DFT results

strontium aluminum gallium sulfide (Sr$_2$Al$_7$GaS$_{14}$) (P1, #1) / optPBE-vdW (remark: doubtful: it includes the strain energy of another functional's geometry) / SrGa$_4$S$_7$–SrAl$_4$S$_7$ mixing energy (C2/c endmembers as reference) -0.073 meV/atom